formula; space group; method; result
Y3Mg3IrCuGa; P-6; r²SCAN; "electric field gradient Vzz at Cu 2.09 ×10²¹ V/m²; Cu-site field-gradient asymmetry parameter 0.00; Cu quadrupolar coupling constant CQ (absolute value) 11.1 MHz; Cu NQR frequency ν_NQR (highest line) 5.55 MHz; electric field gradient Vzz at Ga 4.66 ×10²¹ V/m²; Ga-site field-gradient asymmetry parameter 0.00"
Mg2Ge; P4/nmm; r²SCAN; "electric field gradient Vzz at Ge -3.00 ×10²¹ V/m²; Ge-site field-gradient asymmetry parameter 0.00; Ge quadrupolar coupling constant CQ (absolute value) 14.2 MHz; Ge NQR frequency ν_NQR (highest line) 2.37 MHz"